compound & system & theory & ⁶⁹Ga quadrupole coupling constant [MHz] & Voronoi atomic spin population ρ [electrons] \\
\hline
GaN & pair made of substitutional O on the N site and substitutional Mn on the Ga site, charge 0, spin 5/2, about Cs symmetry, nucleus: Ga with 4 N at 1.92 to 1.96 Å, 3.17 Å from the atom with the most spin, mean of 2 alike & DD-PBE0 on HSE06 geometries & -9.16 & 0.008 \\